Computed values

Task: estimate the HSE06 ΔSCF on r2SCAN+rVV10 geometries result for a surface Hf atom (bonded to 6 O, and to F of the adsorbate; 3.7 Å below the adsorbate-free surface's top heavy atom) beside intact adsorbed WF6 on non-crystalline HfO2 carrying 6.7 fluorine atoms per nm² of surface (surface concentration Γ = 0.84 nm⁻²) (remark: its lab check passed, but had no case like this; one small patch, and a learned potential made the glass; the surface is metastable, as it has a lower form; its calibration, in a metal, may not carry over; a bond of the surface opens; less sure for a transition metal in a compound).
Answer: Hf 4f7/2 core-level binding energy (CLBE, from the surface's pre-adsorption vacuum level, aligned to one measured peak) 22.25 eV